First-principles data

[r²SCAN+rVV10] monoclinic BiCdClO2 (P2_1/m, #11): density = 6.97 g/cm³, cohesive energy = 3.61 eV/atom